Compound; Case; Theory; Remark; Result
O vacancy near the interface of SiO2 on Si0.75Ge0.25(001) at the in-plane lattice constant of Si; 0.9 Å into the Si0.75Ge0.25 from interface 1, total charge 0, reaction: Si-Si + HCl → Si-Cl + H-Si; HSE06; "one path at one site in one model; more than one step, with one saddle converged; not checked against measurements"; energy of the transition state relative to the neutral site alone and HCl in the gas 1.42 eV
near-interface oxygen vacancy in a-La2O3/a-HfO2; 0.5 Å into the amorphous La2O3 from interface 1, total charge 0, reaction: the O vacancy + H2 → 2 H on its cations; HSE06; "one path at one site in one model; the H2 is bound to the site; a doubtful saddle; no saddle lies above both ends; not checked against measurements"; reverse barrier 2.34 eV
amorphous In-Ga oxide (In:Ga = 1:1); "O atom (of a hydroxyl; neighbours In at 2.16 Å (which has 6 O), In at 2.19 Å (6 O), In at 2.40 Å (4 O); H at 0.970 Å; 0.97 Å from the defect) at interstitial H (charge -1; as a hydroxyl; nearest metals In at 2.5 Å, In at 2.5 Å, In at 2.6 Å, In at 2.8 Å and Ga at 3.0 Å)"; HSE06 ΔSCF on r²SCAN geometries; "a learned potential made the glass; metals trap two of the electrons, and in HSE06 such forms are almost never as stable as charge +1; includes a lasting rearrangement of the glass; without the cell's charged background, about 0.2 eV higher per unit of positive charge"; core-level O 1s binding-energy shift (relative to its element's mean in the defect-free film) 1.72 eV
amorphous Ga-Zn oxide (Ga:Zn = 1:2); "Zn atom (bonded to 4 O; 3.65 Å from the defect) at interstitial H (charge +1; as a hydroxyl; nearest metals Ga at 2.4 Å, Zn at 2.5 Å, Zn at 2.6 Å, Zn at 2.8 Å and Ga at 2.9 Å)"; r2SCAN; "not checked against measurements; a learned potential made the glass; includes a lasting rearrangement of the glass; without the cell's charged background, about 0.2 eV higher per unit of positive charge; with the core hole its sign may differ"; "initial-state Zn 1s binding-energy shift (relative to its element's mean in the defect-free film) 0.09 eV; initial-state Zn 1s binding-energy shift (relative to the same atom without the defect) -0.08 eV"